Simulation summary

Calculations on Au4 Sc2 Si4 Y1 [No. 71] with r²SCAN yield an Y 4d partial density of states at the Fermi level per eV per Y atom of 0.53, a Sc 3d partial density of states at the Fermi level per eV per Sc atom of 0.37, an Au 5d partial density of states at the Fermi level per eV per Au atom of 0.067 and a Si 3p partial density of states at the Fermi level per eV per Si atom of 0.13.